{"compound": "Ta₂WAl intermetallic", "space_group": "P4/mmm", "method": "PET-MAD-S 1.6 (machine-learned potential)", "isotropic shear modulus μ (Hill approximation) [GPa]": 77.55, "Young's modulus (Voigt–Reuss–Hill average) [GPa]": 203.0, "C11 [GPa]": 248.3, "C12 [GPa]": 146.9, "C13 [GPa]": 131.2, "C33 [GPa]": 276.4}
{"compound": "Nb6AgAu3", "space_group": "Amm2", "method": "PET-OMat-S (machine-learned potential)", "isotropic shear modulus μ (Hill approximation) [GPa]": 42.34, "Young's modulus (Voigt–Reuss–Hill average) [GPa]": 116.5, "VRH Poisson's ratio": 0.376, "longitudinal sound velocity vl (polycrystalline) [km s⁻¹]": 4.294, "transverse elastic wave velocity in the polycrystal [km s⁻¹]": 1.914, "Debye temperature ΘD from the average sound velocity [K]": 245.1}
{"compound": "ruthenium silicide Ru₁₁Si₅", "space_group": "Pm-3m", "system": "using the Fe₁₁Si₅ cell parameters", "method": "MACE-MPA-0 (machine-learned potential)", "isotropic shear modulus μ (Hill approximation) [GPa]": 145.4, "Young's modulus (Voigt–Reuss–Hill average) [GPa]": 401.8, "C11 [GPa]": 648.1, "C12 [GPa]": 525.8, "C44 [GPa]": 256.2, "VRH Poisson's ratio": 0.382}
{"compound": "Cd₃HgS₃Te", "space_group": "R3m", "method": "Stillinger-Weber (force field)", "isotropic shear modulus μ (Hill approximation) [GPa]": 29.38, "Young's modulus (Voigt–Reuss–Hill average) [GPa]": 75.06, "C11 [GPa]": 95.28, "C12 [GPa]": 34.28, "C13 [GPa]": 35.34, "C33 [GPa]": 105.8}
{"compound": "Ti4GeC2Se", "space_group": "P-6m2", "method": "PET-MAD-S 1.6 (machine-learned potential)", "isotropic shear modulus μ (Hill approximation) [GPa]": 106.6, "Young's modulus (Voigt–Reuss–Hill average) [GPa]": 253.7, "C11 [GPa]": 255.8, "C12 [GPa]": 69.93, "C13 [GPa]": 81.78, "C33 [GPa]": 247.9}
{"compound": "strontium platinum phosphide SrPtP₆", "space_group": "C2/m", "method": "PET-OMat-S (machine-learned potential)", "isotropic shear modulus μ (Hill approximation) [GPa]": 23.90, "Young's modulus (Voigt–Reuss–Hill average) [GPa]": 60.71, "VRH Poisson's ratio": 0.270, "longitudinal sound velocity vl (polycrystalline) [km s⁻¹]": 4.179, "transverse elastic wave velocity in the polycrystal [km s⁻¹]": 2.346, "Debye temperature ΘD from the average sound velocity [K]": 275.8}
{"compound": "NiRbO₆I", "space_group": "P312", "system": "using the KNiO₆I cell parameters", "method": "LDA+U", "isotropic shear modulus μ (Hill approximation) [GPa]": 35.82, "Young's modulus (Voigt–Reuss–Hill average) [GPa]": 95.17, "C11 [GPa]": 190.6, "C12 [GPa]": 99.68, "C13 [GPa]": 60.15}
{"compound": "La2Ir3CuZn4", "space_group": "P-4m2", "method": "PET-OMat-S (machine-learned potential)", "isotropic shear modulus μ (Hill approximation) [GPa]": 22.72, "Young's modulus (Voigt–Reuss–Hill average) [GPa]": 63.66, "C11 [GPa]": 137.0, "C12 [GPa]": 82.26, "C13 [GPa]": 96.93, "C33 [GPa]": 142.5}
{"compound": "Lu₄FeZn₃ intermetallic", "space_group": "P4/mmm", "method": "PET-OMat-S (machine-learned potential)", "isotropic shear modulus μ (Hill approximation) [GPa]": 34.74, "Young's modulus (Voigt–Reuss–Hill average) [GPa]": 87.91, "C11 [GPa]": 105.5, "C12 [GPa]": 34.85, "C13 [GPa]": 46.00, "C33 [GPa]": 97.03}
{"compound": "AgSi2As3", "space_group": "Cc", "method": "PET-OMat-S (machine-learned potential)", "isotropic shear modulus μ (Hill approximation) [GPa]": 26.80, "Young's modulus (Voigt–Reuss–Hill average) [GPa]": 70.24, "VRH Poisson's ratio": 0.310, "longitudinal sound velocity vl (polycrystalline) [km s⁻¹]": 4.570, "transverse elastic wave velocity in the polycrystal [km s⁻¹]": 2.396, "Debye temperature ΘD from the average sound velocity [K]": 280.4}
{"compound": "titanium chromium carbide Ti₂Cr₂C₃", "space_group": "R-3m", "method": "PET-OMat-S (machine-learned potential)", "remark": "doubtful: the cell is unstable against strain in DFT", "isotropic shear modulus μ (Hill approximation) [GPa]": 41.60, "Young's modulus (Voigt–Reuss–Hill average) [GPa]": 115.3, "C11 [GPa]": 256.9, "C12 [GPa]": 92.83, "C13 [GPa]": 139.6, "C33 [GPa]": 259.9}
{"compound": "Ni2Cu5", "space_group": "R-3m", "method": "EAM (force field)", "isotropic shear modulus μ (Hill approximation) [GPa]": 60.61, "Young's modulus (Voigt–Reuss–Hill average) [GPa]": 158.8, "C11 [GPa]": 248.2, "C12 [GPa]": 99.63, "C13 [GPa]": 77.22, "C33 [GPa]": 249.7}
{"compound": "strontium gold arsenide SrAuAs", "space_group": "P6₃/mmc", "system": "using the SrAuP cell parameters", "method": "PET-OMat-S (machine-learned potential)", "isotropic shear modulus μ (Hill approximation) [GPa]": 36.61, "Young's modulus (Voigt–Reuss–Hill average) [GPa]": 94.74, "C11 [GPa]": 164.9, "C12 [GPa]": 85.76, "C13 [GPa]": 38.27, "C33 [GPa]": 89.34}
{"compound": "In₂TlCsICl₃", "space_group": "P1", "system": "P1-type order, 45% pairs of dissimilar atoms", "method": "PET-MAD-S 1.6 (machine-learned potential)", "isotropic shear modulus μ (Hill approximation) [GPa]": 4.54, "Young's modulus (Voigt–Reuss–Hill average) [GPa]": 11.80, "highest Γ-point phonon frequency of the simulation cell [1/cm]": 180.4, "configurational energy (Pm ordering taken as zero) [meV atom⁻¹]": -25.77, "VRH Poisson's ratio": 0.301, "longitudinal sound velocity vl (polycrystalline) [km s⁻¹]": 1.873}
{"compound": "scandium rhodium nickel germanide Sc₃RhNi₂Ge₃", "space_group": "Amm2", "method": "SevenNet-l3i5 (machine-learned potential)", "isotropic shear modulus μ (Hill approximation) [GPa]": 44.71, "Young's modulus (Voigt–Reuss–Hill average) [GPa]": 120.0, "VRH Poisson's ratio": 0.343, "longitudinal sound velocity vl (polycrystalline) [km s⁻¹]": 5.283, "transverse elastic wave velocity in the polycrystal [km s⁻¹]": 2.586, "Debye temperature ΘD from the average sound velocity [K]": 344.5}
{"compound": "yttrium tantalum germanide YTaGe", "space_group": "I4/mmm", "method": "PET-MAD-S 1.6 (machine-learned potential)", "isotropic shear modulus μ (Hill approximation) [GPa]": 48.94, "Young's modulus (Voigt–Reuss–Hill average) [GPa]": 124.0, "C11 [GPa]": 131.3, "C12 [GPa]": 99.30, "C13 [GPa]": 48.21, "C33 [GPa]": 147.4}
{"compound": "B₅PAs₂Sb₂", "space_group": "Imm2", "method": "PET-OMAD-S (machine-learned potential)", "isotropic shear modulus μ (Hill approximation) [GPa]": 89.36, "Young's modulus (Voigt–Reuss–Hill average) [GPa]": 216.0, "VRH Poisson's ratio": 0.209, "empirically estimated Vickers hardness [GPa]": 13.49, "longitudinal sound velocity vl (polycrystalline) [km s⁻¹]": 6.712, "transverse elastic wave velocity in the polycrystal [km s⁻¹]": 4.072}
{"compound": "Ca3SiO5", "space_group": "I4/mcm", "expt.": "Ca3SiO5 (phase not stated): Young's modulus = 135 GPa", "method": "PBEsol", "isotropic shear modulus μ (Hill approximation) [GPa]": 63.81, "Young's modulus (Voigt–Reuss–Hill average) [GPa]": 158.9, "C11 [GPa]": 171.0, "C12 [GPa]": 48.10, "C13 [GPa]": 78.02}
{"compound": "Cd4SSe3", "space_group": "P3m1", "method": "Stillinger-Weber (force field)", "isotropic shear modulus μ (Hill approximation) [GPa]": 33.50, "Young's modulus (Voigt–Reuss–Hill average) [GPa]": 83.62, "C11 [GPa]": 102.0, "C12 [GPa]": 34.20, "C13 [GPa]": 29.92, "C33 [GPa]": 106.3}
{"compound": "Mg₂SiTe₄", "space_group": "I-42m", "method": "PBEsol", "isotropic shear modulus μ (Hill approximation) [GPa]": 8.46, "Young's modulus (Voigt–Reuss–Hill average) [GPa]": 22.59, "C11 [GPa]": 37.32, "C12 [GPa]": 13.27, "C13 [GPa]": 20.63}
{"compound": "silver magnesium indium telluride AgMgInTe₃", "space_group": "Cm", "method": "MACE-MPA-0 (machine-learned potential)", "isotropic shear modulus μ (Hill approximation) [GPa]": 11.18, "Young's modulus (Voigt–Reuss–Hill average) [GPa]": 30.27, "VRH Poisson's ratio": 0.353, "longitudinal sound velocity vl (polycrystalline) [km s⁻¹]": 3.145, "transverse elastic wave velocity in the polycrystal [km s⁻¹]": 1.497, "Debye temperature ΘD from the average sound velocity [K]": 153.4}
{"compound": "TaNi₂Mo₈ intermetallic", "space_group": "C2/m", "method": "SevenNet-l3i5 (machine-learned potential)", "isotropic shear modulus μ (Hill approximation) [GPa]": 45.80, "Young's modulus (Voigt–Reuss–Hill average) [GPa]": 128.8, "VRH Poisson's ratio": 0.406, "longitudinal sound velocity vl (polycrystalline) [km s⁻¹]": 5.257, "transverse elastic wave velocity in the polycrystal [km s⁻¹]": 2.091, "Debye temperature ΘD from the average sound velocity [K]": 283.7}
{"compound": "Pd6PbSb", "space_group": "Cm", "method": "MACE-MPA-0 (machine-learned potential)", "isotropic shear modulus μ (Hill approximation) [GPa]": 40.42, "Young's modulus (Voigt–Reuss–Hill average) [GPa]": 110.4, "highest Γ-point phonon frequency of the simulation cell [1/cm]": 170.5, "configurational energy (P4/mmm ordering taken as zero) [meV atom⁻¹]": -1.243, "VRH Poisson's ratio": 0.366, "longitudinal sound velocity vl (polycrystalline) [km s⁻¹]": 4.051}
{"compound": "Bi2ScS4I", "space_group": "C2/m", "method": "PET-MAD-S 1.6 (machine-learned potential)", "isotropic shear modulus μ (Hill approximation) [GPa]": 22.11, "Young's modulus (Voigt–Reuss–Hill average) [GPa]": 54.36, "VRH Poisson's ratio": 0.230, "longitudinal sound velocity vl (polycrystalline) [km s⁻¹]": 3.355, "transverse elastic wave velocity in the polycrystal [km s⁻¹]": 1.988, "Debye temperature ΘD from the average sound velocity [K]": 219.5}
{"compound": "Zn₃Mg₃S₄Se₂", "space_group": "P3m1", "method": "PET-MAD-S 1.6 (machine-learned potential)", "isotropic shear modulus μ (Hill approximation) [GPa]": 23.64, "Young's modulus (Voigt–Reuss–Hill average) [GPa]": 62.78, "C11 [GPa]": 95.32, "C12 [GPa]": 45.86, "C13 [GPa]": 38.43, "C33 [GPa]": 110.8}
{"compound": "Ta₃RhFe₂Al₃ intermetallic", "space_group": "P-62m", "method": "r2SCAN", "isotropic shear modulus μ (Hill approximation) [GPa]": 85.35, "Young's modulus (Voigt–Reuss–Hill average) [GPa]": 225.3, "C11 [GPa]": 312.6, "C12 [GPa]": 154.6, "C13 [GPa]": 173.0, "C33 [GPa]": 252.9}
{"compound": "Ba2AuO2Br", "space_group": "R-3m", "method": "PBEsol", "isotropic shear modulus μ (Hill approximation) [GPa]": 13.62, "Young's modulus (Voigt–Reuss–Hill average) [GPa]": 37.12, "C11 [GPa]": 70.00, "C12 [GPa]": 40.54, "C13 [GPa]": 30.66}
{"compound": "As₄Te₃", "space_group": "R-3m", "method": "SevenNet-l3i5 (machine-learned potential)", "isotropic shear modulus μ (Hill approximation) [GPa]": 10.33, "Young's modulus (Voigt–Reuss–Hill average) [GPa]": 27.00, "C11 [GPa]": 61.22, "C12 [GPa]": 29.01, "C13 [GPa]": 18.56, "C33 [GPa]": 16.53}
{"compound": "CdKCl₂Br", "space_group": "P4/mmm", "method": "PBEsol", "isotropic shear modulus μ (Hill approximation) [GPa]": 13.20, "Young's modulus (Voigt–Reuss–Hill average) [GPa]": 34.99, "C11 [GPa]": 63.98, "C12 [GPa]": 20.04, "C13 [GPa]": 18.46}
{"compound": "HfAu₈ intermetallic", "space_group": "I4/mmm", "method": "MACE-MPA-0 (machine-learned potential)", "isotropic shear modulus μ (Hill approximation) [GPa]": 22.04, "Young's modulus (Voigt–Reuss–Hill average) [GPa]": 62.62, "C11 [GPa]": 158.6, "C12 [GPa]": 112.7, "C13 [GPa]": 123.0, "C33 [GPa]": 151.9}
{"compound": "Mg3WPd12", "space_group": "P4/mmm", "method": "EAM (force field)", "isotropic shear modulus μ (Hill approximation) [GPa]": 30.00, "Young's modulus (Voigt–Reuss–Hill average) [GPa]": 83.54, "C11 [GPa]": 148.9, "C12 [GPa]": 118.1, "C13 [GPa]": 120.8, "C33 [GPa]": 147.5}
{"compound": "cesium iridium sulfide Cs₄IrS₄", "space_group": "C2/m", "method": "HISS", "remark": "not the ground state", "isotropic shear modulus μ (Hill approximation) [GPa]": 7.93, "Young's modulus (Voigt–Reuss–Hill average) [GPa]": 20.58, "largest on-site spin moment [Bohr magnetons]": 1.576, "VRH Poisson's ratio": 0.298, "longitudinal sound velocity vl (polycrystalline) [km s⁻¹]": 2.511, "transverse elastic wave velocity in the polycrystal [km s⁻¹]": 1.346}